| crystal | symmetry | theory | remark | ω_max(Γ) [cm-1] |
|---|---|---|---|---|
| Y2ScIn2 | P4/mbm | PBEsol | without LO-TO splitting | 186 |
| cubic palladium nickel antimonide (PdNiSb) | F-43m | PBEsol | without LO-TO splitting | 246 |
| cubic cesium silver iron chloride | - | PBEsol | not the ground state; without LO-TO splitting | 281 |
| tetragonal intermetallic Zr4PtGa | P4/mcc | PET-OMat-S (machine-learned potential) | without LO-TO splitting | 207 |
| orthorhombic intermetallic CaAu2Zn5 | Immm | PBEsol | without LO-TO splitting | 218 |
| tetragonal intermetallic ScPd5Ag2 | I4/mmm | PBEsol | without LO-TO splitting | 219 |
| RuCo2Cu | I-4m2 | MACE-MPA-0 (machine-learned potential) | without LO-TO splitting | 237 |
| orthorhombic intermetallic Ag6ZnSn2 | Immm | PBEsol | without LO-TO splitting | 186 |
| V4InGaC2 | P-6m2 | PBEsol | without LO-TO splitting | 712 |
| tetragonal hafnium cobalt germanide (HfCo4Ge6) | I-42m | PBEsol | without LO-TO splitting | 340 |
| PtNi6 | R-3m | EAM (force field) | without LO-TO splitting | 310 |
| monoclinic yttrium silver sulfide (YAgS2) | C2 | PET-OMAD-S+D3(BJ) (machine-learned potential) | without LO-TO splitting | 312 |
| tetragonal intermetallic RhPdZnGa | P4mm | PBEsol | without LO-TO splitting | 221 |
| rhombohedral ordered YTe0.5S0.5 | R3m | PBEsol | without LO-TO splitting | 313 |
| tetragonal intermetallic TaCo4Al3 | I4/mmm | PET-OMat-S (machine-learned potential) | without LO-TO splitting | 362 |
| orthorhombic NiO2F | C2221 | SevenNet-0 (machine-learned potential) | without LO-TO splitting | 1006 |